Computed values

Compound; System; Method; Remark; Result
amorphous SiO2 with 4.1 OH per nm²; "reaction O-[C3H9Si]* + HfCp(OMe)3 → O-Hf(C5H5)(OMe)2* + [C3H9Si]OMe (HfCp(OMe)3 = (cyclopentadienyl)trimethoxohafnium) at a full inhibitor layer of (dimethylamino)trimethylsilane (bound by SiMe3(NMe2) + H* → SiC3H9* + C2H7N; 2.8 per nm²), 1.45 nm² cell"; HSE06-D3(BJ)//r²SCAN+rVV10; "not checked against measurements; one patch of a glass that a learned potential made; the slab has a lower form"; "TS energy relative to separated reactants 0.95 eV; transition-state energy relative to the adsorbed state 1.72 eV; adsorbed-product state energy with respect to the isolated reactants -0.20 eV; overall energy change of reaction from isolated reactants to isolated products -0.01 eV"
W(110) (clean surface); "reaction Hf(NO3)4 → HfN4O12* (with its ring open) at a full inhibitor layer of bis(dimethylamino)dimethylsilane (bound by SiMe2(NMe2)2 → SiC4H12N* + C2H6N*; 1.3 per nm²), supercell area of 1.48 nm²"; r²SCAN+rVV10; not checked against measurements; TS energy relative to separated reactants -2.81 eV
bare Cu(111); "reaction HfCp(NMe2)3 → Hf(C5H5)(NMe2)2* + NMe2* (HfCp(NMe2)3 = (cyclopentadienyl)tris(dimethylamido)hafnium) at a full inhibitor layer of ethanol (bound by EtOH → C2H5O* + ½ H2; 4.7 per nm²), 1.48 nm² cell"; rev-vdW-DF2//r²SCAN+rVV10; "not checked against measurements; a surface atom is drawn up, over an unknown barrier; an unconfirmed saddle; includes a rearrangement of the surface; the inhibitors move aside, over an unknown barrier"; "TS energy relative to separated reactants 0.83 eV; transition-state energy relative to the adsorbed state 1.25 eV; inhibitor-induced shift in transition-state energy (inhibited minus uninhibited surface, each at its best site) 1.02 eV"
pristine TiN(100); "reaction MoOCl4 → MoOCl3* + Cl* at a full inhibitor layer of butylphosphonic acid (bound by BuPO3H2 → PC4H10O3* + ½ H2; 5.6 per nm²), supercell area of 1.78 nm²"; optB88-vdW//r²SCAN+rVV10; "not checked against measurements; a surface atom is drawn up, over an unknown barrier; from a constrained structure, not a true saddle; its electronic state is in doubt"; "TS energy relative to separated reactants 4.80 eV; inhibitor-induced shift in transition-state energy (inhibited minus uninhibited surface, each at its best site) 9.56 eV"
a-SiOC (9 at.% C, H-free, Si42C10O64 supercell); reaction Si-O + HCl → Si-Cl + H-O of one molecule with one Si-O bond, attack at the Si of one SiO3C1 unit, 1.7 Å bond picked for low saddle-point energy, leaving O shared by 2 Si with a bridging angle of 125°; rev-vdW-DF2 on r²SCAN+rVV10 geometries; "barely checked against measurements; the glass is a bond-switching model; probably about 0.2 eV too low, to judge by coupled cluster on molecules"; "ETS (vs. free gas + empty glass) 0.37 eV; barrier to reaction from the molecule's energetically most favourable state beside the bond 0.85 eV"
amorphous Al2O3 with 7.2 OH/nm²; "reaction [CHO2]* + MoCl5 → Cl* + [CHO2]MoCl4* at a full inhibitor layer of HCOOH (bound by HCOOH + OH* → CHO2* + H2O; 4.5 per nm²), supercell area of 1.11 nm²"; HSE06-D3(BJ)//r²SCAN+rVV10; "not checked against measurements; an unconfirmed saddle; one patch of a glass that a learned potential made; the slab has a lower form"; "TS energy relative to separated reactants -0.20 eV; transition-state energy relative to the adsorbed state 1.27 eV"
amorphous Si3N4 with 4.3 NH2 and 4.3 NH per 100 Å² of surface; "reaction RuO4 → RuO4* (in which the surface's Si-N bond parts) at a full inhibitor layer of hexafluoroacetylacetone (enol) (bound by Hhfac + NH2* → C5HO2F6* + NH3; 1.7 per nm²), less one molecule per cell,, supercell area of 1.16 nm²"; HSE06-D3(BJ)//r²SCAN+rVV10; "not checked against measurements; a structure isn't fully relaxed; from a constrained structure, not a true saddle; its edge-sharing tetrahedra may be unusually reactive; one patch of a glass that a learned potential made; the slab has a lower form"; "TS energy relative to separated reactants 2.01 eV; transition-state energy relative to the adsorbed state 2.67 eV; inhibitor-induced shift in transition-state energy (inhibited minus uninhibited surface, each at its best site) 1.46 eV"
Mo(110) (clean surface); "reaction Ru(tmm)(CO)3 → Ru(tmm)(CO)2* + CO* (Ru(tmm)(CO)3 = tricarbonyl(trimethylenemethane)ruthenium) at a full inhibitor layer of (dimethylamino)trimethylsilane (bound by SiMe3(NMe2) → SiC5H14N* + ½ H2; 2.0 per nm²), less one molecule per cell,, supercell area of 1.54 nm²"; r²SCAN+rVV10; "not checked against measurements; from a constrained structure, not a true saddle"; "TS energy relative to separated reactants -5.06 eV; transition-state energy relative to the adsorbed state 0.56 eV; inhibitor-induced shift in transition-state energy (inhibited minus uninhibited surface, each at its best site) 0.29 eV"
OH-terminated a-WO3 (4.1 OH/nm²) as a model for tungsten native oxide; "reaction O-[C5H13O2Si]* + Hf(NMe2)4 → O-Hf(NMe2)3* + [C5H13O2Si]NMe2 (Hf(NMe2)4 = tetrakis(dimethylamido)hafnium) at a full inhibitor layer of trimethoxy(propyl)silane (bound by Si(nPr)(OMe)3 + H* → SiC5H13O2* + CH4O; 2.0 per nm²), less one molecule per cell,, supercell area of 1.46 nm²"; HSE06-D3(BJ)//r²SCAN+rVV10; "not checked against measurements; from a constrained structure, not a true saddle; one patch of a glass that a learned potential made"; "TS energy relative to separated reactants 0.40 eV; transition-state energy relative to the adsorbed state 1.53 eV"
Ru(0001) (clean surface); "reaction Ru(chd)(CO)3 → Ru(chd)(CO)2* + CO* (Ru(chd)(CO)3 = tricarbonyl(1,3-cyclohexadiene)ruthenium) at a full inhibitor layer of bis(dimethylamino)dimethylsilane (bound by SiMe2(NMe2)2 → SiC6H17N2* + ½ H2; 1.9 per nm²), less one molecule per cell,, supercell area of 1.57 nm²"; optB88-vdW//r²SCAN+rVV10; "not checked against measurements; an unconfirmed saddle"; "TS energy relative to separated reactants -3.02 eV; transition-state energy relative to the adsorbed state 0.01 eV; inhibitor-induced shift in transition-state energy (inhibited minus uninhibited surface, each at its best site) 0.20 eV"
Co(0001) (clean surface); "reaction [C2H3O2]* + Ru(tmm)(CO)3 → [C2H3O2]Ru(tmm)(CO)2* + CO (Ru(tmm)(CO)3 = tricarbonyl(trimethylenemethane)ruthenium) at a full inhibitor layer of acetic acid (bound by AcOH → C2H3O2* + ½ H2; 6.8 per nm²), less one molecule per cell,, supercell area of 1.47 nm²"; r²SCAN+rVV10; "not checked against measurements; from a constrained structure, not a true saddle; the true top may be higher"; "TS energy relative to separated reactants 1.50 eV; transition-state energy relative to the adsorbed state 2.00 eV"
amorphous HfO2 with 6.7 OH per nm²; "reaction O-H* + Hf(OtBu)4 → O-Hf(OtBu)3* + tBuOH (Hf(OtBu)4 = tetrakis(tert-butoxo)hafnium) at a full inhibitor layer of bis(dimethylamino)dimethylsilane (bound by SiMe2(NMe2)2 + H* → SiC4H12N* + C2H7N; 1.7 per nm²), 1.19 nm² cell"; ωB97M-V//r²SCAN+rVV10; "not checked against measurements; a higher saddle may lie on the way; a surface atom is drawn up, over an unknown barrier; an unconfirmed saddle; one patch of a glass that a learned potential made"; "TS energy relative to separated reactants 0.41 eV; inhibitor-induced shift in transition-state energy (inhibited minus uninhibited surface, each at its best site) 2.54 eV"